1. CH3CH2I adsorbed on Mo(110) precovered with 2.3 acac per nm², 1.75 nm² cell, acac: acetylacetonate: optB88-vdW//rev-vdW-DF2 (remark: the same calculation in rev-vdW-DF2 missed its lab check on clean surfaces; the layer has a lower arrangement that the search missed; the clean surface's cell may differ in width) change in adsorption energy from the clean surface (positive if weaker) 0.32 eV